Simulation summary

crystal; space group; case; theory; remark; result
In2GeI4; C2/m; -; PBEsol; -; "transverse speed of sound in a polycrystal 1.159 km/s; elastic Debye temperature 117.1 K"
CsRb2Br3; P-3m1; -; PBEsol; -; static permittivity 5.5
P2O2Te; I4/mmm; -; r2SCAN; without LO-TO splitting; top optical phonon 423 cm-1
half-Heusler TiPtGe; F-43m; -; mBEEF; -; volume 17.2 Å³/atom
Y2ZnIn; Fm-3m; +1% biaxial strain in the (110) plane; HSE06; -; lowest optical phonon at the zone centre (negative if imaginary) 107.3 cm⁻¹
SrAgO2; P4/mmm; -; BEEF-vdW; -; elastic Debye temperature 356.6 K
IrCuZnSn; I-4m2; -; HSE06; -; "density of states within about 0.2 eV of the Fermi level 0.309 states/eV per atom; mean Fermi velocity 5.932 10⁵ m/s; shear modulus (Hill average) 64.91 GPa; Young's modulus (Hill average) 171.8 GPa; elastic constant C11 215.7 GPa; elastic constant C12 127.4 GPa"
Na2LaBiTe4; P2/m; -; r2SCAN; -; energy of formation -1.15 eV/atom
AuCNS; R3m; -; PET-MAD-S 1.6 (machine-learned potential); -; volume 21.4 Å³/atom
BeCdZnTe2Se; C2; -; r2SCAN; -; mean electron mass 0.15 m_e
TiCrNiAl; F-43m; -1.2% uniaxial strain along [001]; PBEsol; -; net moment 0.27 μB/atom
SrMgAl4; P6/mmm; -1% uniaxial strain along [11-20]; r2SCAN; doubtful: the k-mesh, or the interpolation on it, may be too coarse; volume 22.5 Å³/atom